Calculated properties

formula  case  functional  remark  bond length Al-F [Å]  shortest bond length Al-N [Å]  longest bond length Al-N [Å]
AlN(0001) with 75% F coverage relative to the top-layer Al sites  surface Al atom (bonded to F and 3 N; 1.7 Å below the adsorbate-free surface's top heavy atom) beside intact adsorbed HBr, adsorbate coverage of 1.00 per nm²  r²SCAN+rVV10  the slab has an unscreened polarization field; at best metastable, as a reacted form is lower; a bond of the surface opens  1.65  1.91  1.92